First-principles data

Within ωB97M-V/SMD//B3LYP-D4 with no outer waters, aqueous [MnCl2(H2O)4]⁺ (octahedral, quintet) is found to have a WBI(Mn–Cl) of 0.58 and a Wiberg bond index between manganese and the aqua ligand of 0.22.

the gas-phase reaction HfI4 + Si(OH)(NH2)3 → Hf(OSi(NH2)3)I3 + HI (second reactant: a molecular model of a silanol on nitride; surface modeled: silicon nitride) was studied in transition-state theory with Eckart tunneling on r2SCAN-D4//ωB97X-D3(BJ) (remark: not checked against measurements; another of the model's groups binds in the highest saddle, which may lie too low; overstated, as the saddle lies below the reactants), where its log10 k at 100 °C (high-pressure limit, k in cm³ molecule⁻¹ s⁻¹) equals -10.1, its log10 k at 200 °C (high-pressure limit, k in cm³ molecule⁻¹ s⁻¹) equals -11.3, its log10 k at 300 °C (high-pressure limit, k in cm³ molecule⁻¹ s⁻¹) equals -12.1 and its log10 k at 400 °C (high-pressure limit, k in cm³ molecule⁻¹ s⁻¹) equals -12.7.